Q: What does PBEsol give for the band of the Si-O stretch of OH bonded to Hf and Si (one mode per cell) at the reacting site after the step O-HfBr3* + H → O-HfBr2* + HBr (earlier: HfBr4 binds at O-H and loses Br as HBr) on OH-terminated α-cristobalite SiO₂(101) with 4.9 single Si-OH groups per nm² (1.6 nm² cell) (remark: not checked against measurements; the product may have lower forms; less sure, as it couples to atoms that were held)?
A: The infrared intensity (per cell, field normal to the surface) is 38 km/mol.